monoclinic W2MoS6 (Cm), freestanding sheet, 1-layer | HSE06@PBE | ionisation energy: 6.0 eV
rhombohedral Y8CGe3Te4 (R-3m), neutral vacancy on the tellurium sublattice (site 2 of 2), 32-site supercell, all Δμ = 0 relative to the elemental phases | MACE-MPA-0 (machine-learned potential) | E_form: 3.3 eV
monoclinic Ti2VC2(001) slab (C2/m), d_slab = 5.5 Å | r2SCAN meta-GGA | WF: 3.0 eV
orthorhombic TaPd2 (Immm), magnesium-on-palladium substitution, on 1 of 18 sublattice sites | r2SCAN-L | density of electronic states g(E) within roughly 0.4 eV on either side of the Fermi level: 0.576 states/eV per atom
Y3Cu2Zn4, (001) film, about 8 Å thick (on the ordered crystal's own axes) | vdW-DF-cx | theoretical electronic band gap: 0.0 eV
triclinic Hf5Ti2C7 (P-1), boron-on-carbon substitution (site 2 of 4), on 1 of 14 sublattice sites | HSE06 hybrid DFT | density of electronic states g(E) within roughly 0.4 eV on either side of the Fermi level: 0.132 states/eV per atom
monoclinic ordered CdSe0.25Te0.75 (Pc), bismuth-on-tellurium substitution (site 2 of 3), on 1 of 12 sublattice sites | r2SCAN meta-GGA | cell parameter a: 7.951 Å | lattice constant b: 9.106 Å | unit cell dimension c: 7.937 Å | doped-site bond distance d_avg, averaged over the 4 nearest neighbours: 2.857 Å | volume change per atom: 0.406 %
tetragonal Mn2NiAl3(110) slab (P4/mmm), d_slab = 5.9 Å | DFT (PBEsol) (remark: doubtful) | spin polarisation in the vicinity of the Fermi level: -21.94 %
monoclinic Mn2Fe3Ni2(100) slab (C2/m), d_slab = 4.9 Å | DFT-LDA (remark: not the ground state) | magnetization M: 1.1 Bohr magnetons per atom
hexagonal La4MnOSe6 (P63mc), hafnium-on-lanthanum substitution (site 1 of 2), on 1 of 8 sublattice sites | PBEsol+DMFT | max. long-lived d moment (PM state): 4.783 μ_B | maximum equal-time d-shell moment: 4.807 μ_B
monoclinic In5Ga2AsSb6 (Cm), neutral vacancy on the gallium sublattice (next to 4 Sb), periodic cell with 42 atoms | r2SCAN meta-GGA (remark: doubtful: the moment doesn't fit the electron count, so bands are partly filled on this k-mesh) | net spin magnetic moment per cell: 1.209 μ_B | largest on-site spin moment: 0.172 μ_B
monoclinic HfGe3O8 (P2) | r2SCAN meta-GGA | median optical transition energy E_med: 10.64 eV | energy relative to the composition-weighted average of GeO2 and HfO2 in their Pbcn forms: 40.42 meV/atom
monoclinic Sc6BSe5 (C2/m), neutral vacancy on the selenium sublattice (site 3 of 3), periodic cell with 36 atoms | r2SCAN+D3(BJ)-ATM | density of electronic states g(E) within roughly 0.4 eV on either side of the Fermi level: 0.444 states/eV per atom
PdAu2Cu2Zn2, (001) surface slab, roughly 12 angstroms thick, using the ordered phase's crystallographic axes, outermost gold atoms replaced by cadmium | DFT (PBEsol) | WF: 4.1 eV
InSn2, (001) surface slab, around 7 angstroms thick, outermost tin swapped out for antimony | DFT (PBEsol) | average distance from each atom to its closest neighbor: 3.270 Å | height difference Δz between the highest and lowest atoms: 4.654 Å | minimum distance d_min from a substitution site to any atom in the rest of the slab: 3.280 Å
orthorhombic Sr2CdO3 (Imm2), neutral interstitial cadmium, periodic cell with 30 atoms | PBEsol0 | theoretical widest gap in the density of states around E_F: 2.055 eV | theoretical energy of the lowest unoccupied state relative to the highest occupied state: 2.055 eV
wurtzite-stannite Li2CdGeS4(010) slab, d_slab = 13.6 Å | HSE06 hybrid DFT | ionisation energy: 6.8 eV
Zr2Sn (P4/nmm) | DFT (PBEsol) | formation enthalpy: -0.5 eV/atom
Sr3Ca5 (R-3m), neutral Sr vacancy (next to 3 Ca and 9 Sr), 32-atom cell | r2SCAN-L | density of electronic states g(E) within roughly 0.4 eV on either side of the Fermi level: 1.218 states/eV per atom
monoclinic MgBeSe2(010) slab (Cm), d_slab = 7.7 Å | HSE06 hybrid DFT | ionisation energy: 6.6 eV
monoclinic MoPdSe4 (P21/c) | SG4 | volume: 19 Å³ per atom
monoclinic CdZn4S2Te3(010) slab (Cm), d_slab = 6.2 Å | optPBE-vdW | theoretical min. direct gap: 1.788 eV
orthorhombic ordered NbAs0.125P0.875 (Amm2), neutral vacancy on the niobium sublattice (site 4 of 6), periodic cell with 32 atoms | HSE06 hybrid DFT | density of electronic states g(E) within roughly 0.4 eV on either side of the Fermi level: 0.318 states/eV per atom
cubic MgSc2Ir(110) slab (Fm-3m), d_slab = 11.7 Å | DFT (PBEsol) | WF: 4.0 eV